[r²SCAN] HfN (Fm3̄m), argon trapped by the hafnium vacancy (remark: not checked against measurements; the small cell strains the interstitial, raising its energy): log10 of the vacancy concentration per host atom required to trap 50% of the Ar at 100 °C = -107.5, log10 of the vacancy concentration per host atom required to trap 50% of the Ar at 400 °C = -59.4, log10 of the vacancy concentration per host atom required to trap 50% of the Ar at 800 °C = -37.1